DFT results

With r2SCAN meta-GGA, we obtain for CeScNi4 (#216) a largest atomic moment of 0.33 μB, a magnetisation of 0.06 T, a size of the spin polarisation at Fermi level of 45 % and a lead of parallel spins over the best other order of 4 meV per magnetic atom.
With r2SCAN+U+rVV10, we obtain for Tl2CuFeCl6 (#14) a largest atomic moment of 3.45 μB, a magnetisation of 0.15 T and a lead of parallel spins over the best other order of 26 meV per magnetic atom.
With r2SCAN+U, we obtain for K2MoCl6 (#225) a largest atomic moment of 1.44 μB, a magnetisation of 0.00 T and a lead of parallel spins over the best other order of -1 meV per magnetic atom.
Calculations on U2CN (#141) with r2SCAN+rVV10 yield a largest atomic moment of 1.17 μB, a magnetisation of 0.55 T, a size of the spin polarisation at Fermi level of 37 % and a lead of parallel spins over the best other order of 12 meV per magnetic atom.
With r2SCAN meta-GGA, we obtain for Ti6PbBi (F4132) a largest atomic moment of 0.71 μB, a magnetisation of 0.46 T, a size of the spin polarisation at Fermi level of 37 % and a lead of parallel spins over the best other order of 21 meV per magnetic atom.
With r2SCAN meta-GGA, we obtain for NaLuMnSc2F12 (#143) (remark: the magnetic order is undecided) a largest atomic moment of 4.38 μB, a magnetisation of 0.31 T and a lead of parallel spins over the best other order of 0.0 meV per magnetic atom.
With r2SCAN+rVV10, we obtain for Li3Mn2Cr3S8 (P-3m1) a largest atomic moment of 4.26 μB, a magnetisation of 0.42 T and a lead of parallel spins over the best other order of -73 meV per magnetic atom.
Calculations on Ce2SbAs (#166) with r2SCAN+rVV10 (remark: the magnetic order is undecided) yield a largest atomic moment of 0.97 μB, a magnetisation of 0.00 T, a size of the spin polarisation at Fermi level of 0.0 % and a lead of parallel spins over the best other order of -1 meV per magnetic atom.
With r2SCAN+rVV10, we obtain for TlReCl6 (#15) a largest atomic moment of 1.24 μB, a magnetisation of 0.12 T, a size of the spin polarisation at Fermi level of 100 % and a lead of parallel spins over the best other order of 9 meV per magnetic atom.
Calculations on Cs5FeO4 (#36) with r2SCAN+rVV10 (remark: the magnetic order is undecided) yield a largest atomic moment of 3.57 μB, a magnetisation of 0.00 T and a lead of parallel spins over the best other order of 0.0 meV per magnetic atom.
Calculations on NaNiMnO4 (#11) with r2SCAN+rVV10 yield a largest atomic moment of 2.47 μB, a magnetisation of 0.30 T and a lead of parallel spins over the best other order of -50 meV per magnetic atom.
With r2SCAN+rVV10, we obtain for CuICl (#8) a largest atomic moment of 0.39 μB, a magnetisation of 0.00 T and a lead of parallel spins over the best other order of -43 meV per magnetic atom.
Calculations on Rh2F13 (#2) with r2SCAN meta-GGA yield a largest atomic moment of 1.32 μB, a magnetisation of 0.00 T and a lead of parallel spins over the best other order of -10 meV per magnetic atom.
Calculations on Li9Fe5O14 (#1) with r2SCAN+U yield a largest atomic moment of 3.70 μB, a magnetisation of 0.12 T and a lead of parallel spins over the best other order of -145 meV per magnetic atom.
Calculations on Gd2IrPt3 (R-3m) with r2SCAN meta-GGA yield a largest atomic moment of 7.12 μB, a magnetisation of 1.51 T, a size of the spin polarisation at Fermi level of 10 % and a lead of parallel spins over the best other order of 6 meV per magnetic atom.
With r2SCAN meta-GGA, we obtain for Na2WTcO6 (#14) a largest atomic moment of 1.13 μB, a magnetisation of 0.00 T, a size of the spin polarisation at Fermi level of 0.0 % and a lead of parallel spins over the best other order of -242 meV per magnetic atom.
Calculations on TlRu2O4(AsO4) (#5) with r2SCAN meta-GGA yield a largest atomic moment of 1.14 μB, a magnetisation of 0.00 T and a lead of parallel spins over the best other order of -169 meV per magnetic atom.
With r2SCAN+U+rVV10, we obtain for CsW2Mo2Cl13 (#5) a largest atomic moment of 2.02 μB, a magnetisation of 0.00 T and a lead of parallel spins over the best other order of -127.1 meV per magnetic atom.
With r2SCAN meta-GGA, we obtain for LiFeRuO4 (#74) a largest atomic moment of 3.51 μB, a magnetisation of 0.48 T and a lead of parallel spins over the best other order of 19 meV per magnetic atom.
Calculations on Li2Mn3CuP3 (#129) with r2SCAN meta-GGA yield a largest atomic moment of 3.79 μB, a magnetisation of 0.00 T and a lead of parallel spins over the best other order of -497 meV per magnetic atom.
Calculations on Ba2CoMnO6 (#13) with r2SCAN+U yield a largest atomic moment of 2.53 μB, a magnetisation of 0.00 T and a lead of parallel spins over the best other order of -59 meV per magnetic atom.
With r2SCAN+rVV10, we obtain for AgScVSe4 (#74) a largest atomic moment of 1.50 μB, a magnetisation of 0.09 T, a size of the spin polarisation at Fermi level of 52 % and a lead of parallel spins over the best other order of 15 meV per magnetic atom.
Calculations on CaCu6O8 (Fm-3m) with r2SCAN meta-GGA yield a largest atomic moment of 0.37 μB, a magnetisation of 0.05 T, a size of the spin polarisation at Fermi level of 1 % and a lead of parallel spins over the best other order of -8.5 meV per magnetic atom.
Calculations on CsCoO3 (#194) with r2SCAN meta-GGA yield a largest atomic moment of 1.14 μB, a magnetisation of 0.28 T, a size of the spin polarisation at Fermi level of 100 % and a lead of parallel spins over the best other order of 1 meV per magnetic atom.